DFT results

We ran SevenNet-0 (machine-learned potential) on orthorhombic RuIrCo4 (Amm2) and found that its volume is 12.3 Å³ per atom.

When the (111) surface of ZrCd3 (Pm-3m) (7.5 Å film) is calculated with GGA-PBEsol, the work function is 3.83 eV.

When rhombohedral Ba4La3YTe8 (R-3m) is calculated with GGA-PBEsol, the density of states within about 0.4 eV of the Fermi level is 0.512 states/eV per atom.

Measurements on HfO2 (phase not stated) find an electron affinity of 2.5 eV. We ran HSE12 on the monoclinic hafnium(IV) oxide (1 1 0) surface (3.6 Å slab) and found that its electron affinity is 1.96 eV.

When Re substituting for Mg in chalcopyrite MgSiAs2 (I-42d) (1 in 16) is calculated with SCAN+rVV10 (remark: doubtful: it includes the strain energy of another functional's geometry), the substitution energy is 4.51 eV.

When the (1 0 0) facet of orthorhombic nickel bismuthide (NiBi) (Cmcm) (9.2 Å slab) is calculated with r2SCAN+rVV10, the work function is 4.48 eV.

When the orthorhombic In4GaP3As2 (1 0 0) surface (Imm2) (8.3 Å slab) is calculated with HSEsol, the calculated smallest direct gap is 1.811 eV.

When the (010) surface of FeSeS (P21/c) (5.5 Å film) is calculated with HSE (remark: doubtful: the k-points may have missed a band edge, or a crossing of bands), the ionization energy is 5.75 eV.

When the wurtzite-derived Mg2SbN3 (1 1 0) surface (5.1 Å slab) is calculated with GGA-PBEsol, the surface energy is 1.70 J/m².

When the tetragonal Ni2ZrGe2 (1 0 0) surface (I4/mmm) (5.7 Å slab) is calculated with GGA-PBEsol, the surface energy is 2.07 J/m².

When P_O (2-fold site) in rhombohedral NaBiHf2O6 (R3) (substituted fraction x = 1/18) is calculated with HSE, the lattice constant a is 5.732 Å, the lattice constant c is 14.68 Å, the mean distance from the doped site to its 2 nearest neighbours is 2.630 Å and the change in volume per atom is 3.834 %.

We ran r²SCAN on a sheet of YFeF6 (C2/m) (1 layer) and found that its magnetic moment is 0.62 μB per atom.